Simulation summary

rev-vdW-DF2 gives Co(Me-amd)2 adsorbed on Al/Co-terminated CoAl(110) (Me-amd: N,N'-dimethylacetamidinate) an adsorption zero-point energy difference, adsorbed minus free state of 0.12 eV, a Bader net charge Q_ads of -0.67 e, a work function change upon adsorption at one adsorbate per 1.6 nm² of -1.61 eV and an upper end of the adsorbate's harmonic vibrational spectrum of 3071 1/cm.